Task: estimate the r2SCAN-D4//ωB97X-D3(BJ) result for the gas-phase dissociative electron attachment e⁻ + TaCl4(OMe) → TaCl4 + OCH3⁻ (remark: not checked against measurements).
Answer: thermochemical threshold energy at 0 K 2.63 eV

Q: What does ωB97M-V//ωB97X-D3(BJ) give for the gas-phase ligand substitution of HfI4 with SiH3N(CH3)2, giving Hf(N(CH3)2)I3 and releasing SiH3I (remark: not checked against measurements)?
A: The reaction enthalpy at 298 K is 10.6 kJ/mol, the Gibbs energy of reaction at 100 °C and 1 bar is 7.3 kJ/mol, the Gibbs energy of reaction at 200 °C and 1 bar is 6.3 kJ/mol, the Gibbs energy of reaction at 300 °C and 1 bar is 5.3 kJ/mol and the Gibbs energy of reaction at 400 °C and 1 bar is 4.3 kJ/mol.

Task: estimate the a collision-limit estimate on CCSD(T)//PBE0-D3(BJ) result for the gas-phase reaction AlHMe2 → AlMe2 + H (remark: not checked against measurements).
Answer: log10 of an upper bound on the high-pressure rate constant in s⁻¹ (200 °C) -23.0, log10 of an upper bound on the high-pressure rate constant in s⁻¹ (300 °C) -16.1 and log10 of an upper bound on the high-pressure rate constant in s⁻¹ (400 °C) -11.3

Task: estimate the rev-vdW-DF2 result for NiSi2(111) in No. 225 (outer planes as cut: Si/Ni/Si/Si at depths of 0.0/0.8/1.6/3.1 Å) (remark: not checked against measurements; in this method the crystal is unstable against its neighbouring phases).
Answer: surface energy 1.21 J/m²